DFT results

Au3Ni2In (P-6m2)
functional: AM05
DOS within ~0.2 eV of E_F: 0.626 states/eV per atom

IrCrTa2 (P4/mmm, tetragonal)
functional: DFT-HSE06
DOS within ~0.2 eV of E_F: 0.547 states/eV per atom
average v_F: 4.255 10⁵ m/s

CaZn3Ga (I4mm)
functional: WC
DOS within ~0.2 eV of E_F: 0.380 states/eV per atom

AgPdRhTi (Pmmm, orthorhombic)
functional: HSE12
DOS within ~0.2 eV of E_F: 0.141 states/eV per atom

Zn2Li2Ca (I4/mmm, tetragonal), on the lattice of CaCu2Zn2
functional: AM05
DOS within ~0.2 eV of E_F: 0.555 states/eV per atom

Hf4ZnSnO2 (P-6m2)
functional: vdW-DF3-opt2
DOS within ~0.2 eV of E_F: 0.573 states/eV per atom

2Ha-TaSe2, -1.6% uniaxial strain along [1-100]
functional: DFT (LDA)
DOS within ~0.2 eV of E_F: 0.828 states/eV per atom

FeMn3 (Pm-3m, cubic)
functional: DFT (LDA)
DOS within ~0.2 eV of E_F: 1.407 states/eV per atom
average v_F: 3.291 10⁵ m/s

RuCu8 (I4/mmm), at 3 GPa
functional: DFT-PBEsol
DOS within ~0.2 eV of E_F: 0.678 states/eV per atom

LiNiYSi2 (I-4m2, tetragonal)
functional: DFT-PBEsol
DOS within ~0.2 eV of E_F: 0.412 states/eV per atom
G_VRH: 66.93 GPa
isotropic Young's modulus in the Voigt–Reuss–Hill (VRH) scheme: 166.4 GPa
elastic stiffness c11: 193.4 GPa
elastic stiffness c12: 54.31 GPa
elastic stiffness c13: 79.64 GPa

HfY3N4 (Cmmm, orthorhombic)
functional: WC
DOS within ~0.2 eV of E_F: 0.140 states/eV per atom

PdAg5 (Cmmm), +2.4% biaxial strain in the (100) plane, other dimensions held
functional: MS-B86bl
DOS within ~0.2 eV of E_F: 0.276 states/eV per atom

V3TaCN (Imm2, orthorhombic), on the lattice of TaMo3CN
functional: OFR2
DOS within ~0.2 eV of E_F: 0.962 states/eV per atom

InTi (P4/mmm, tetragonal), on the lattice of TiAl
functional: r2SCAN+SOC
DOS within ~0.2 eV of E_F: 0.599 states/eV per atom
average v_F: 4.488 10⁵ m/s
free-carrier plasma energy averaged over all directions: 4.760 eV
free-carrier plasma energy in the ab plane: 5.156 eV
c-axis Drude plasma frequency: 3.846 eV
ρ × λ (directional average): 10.89 10⁻¹⁶ Ω m²

MoMn5 (C2/m, monoclinic)
functional: DFT-PBEsol
DOS within ~0.2 eV of E_F: 1.576 states/eV per atom
spin polarization near the Fermi level: 44.25 %
G_VRH: 83.68 GPa
isotropic Young's modulus in the Voigt–Reuss–Hill (VRH) scheme: 226.1 GPa
largest on-site spin moment: 1.539 Bohr magnetons
ν (Hill average): 0.351

Mo3Ti3Ge2Si (P-62m, hexagonal), -2% uniaxial strain along [0001]
functional: LAK
DOS within ~0.2 eV of E_F: 0.686 states/eV per atom
E_strained − E_unstrained: 4.325 meV atom⁻¹
σ_uniaxial (tensile > 0): -4.305 GPa